DFT results

crystal  lab value  theory  effective mass of electrons [m_e]
2H-zinc(II) selenide  ZnSe (zincblende, F-43m): electron mass 0.17 m_e (300 K, density-of-states)  PBE  0.09